Calculated properties

Task: estimate the r²SCAN+rVV10 result for the P4_2/nmc ZrO2(101)/Fm-3m Ir(111) interface (remark: it rests on a soft mode; this method missed its lab check).
Answer: static relative permittivity of the film normal to the interface 47.3

Q: What does r²SCAN+rVV10 give for the P4_12_12 SiO2(101)/graphene interface (remark: this method missed its lab check)?
A: The static relative permittivity of the film normal to the interface is 4.03.

Q: What does r²SCAN+rVV10 give for the P-3m1 Mg(OH)2(0001)/single-layer MoS2 interface (remark: this method missed its lab check)?
A: The static relative permittivity of the film normal to the interface is 4.05.

Q: What does r²SCAN+rVV10 give for the Pm-3m BaZrO3(100)/P6_3/mmc Ti(10-10) interface (remark: it rests on a soft mode; this method missed its lab check)?
A: The static relative permittivity of the film normal to the interface is 48.6.

Task: estimate the r²SCAN+rVV10 result for the Fd-3m La2Zr2O7(110)/Im-3m W(110) interface (remark: this method missed its lab check).
Answer: static relative permittivity of the film normal to the interface 28.3

Q: What does r²SCAN+rVV10 give for the Pmc2_1 AlGaN2(100)/P4_2/mnm MoO2(101) interface (remark: this method missed its lab check)?
A: The static relative permittivity of the film normal to the interface is 8.74.

Q: What does r²SCAN+rVV10 give for the Pca2_1 ZrO2(100)/I4/mmm WSi2(001) interface (remark: carriers leaked into the film; this method missed its lab check)?
A: The static relative permittivity of the film normal to the interface is 20.9.

Task: estimate the r²SCAN+rVV10 result for the R-3m YOF(0001)/Fm-3m CoSi2(111) interface (remark: this method missed its lab check).
Answer: static relative permittivity of the film normal to the interface 11.3